Computed values

mBEEF gives GaAl2P2N in Imm2 a hole effective mass (harmonic mean over directions) of 0.364 m_0.
HSE06 predicts that BaLi$_2$Na$_2$P$_2$ in R$\bar{3}$m, rhombohedral has a m$_e$* of 0.40 m_0.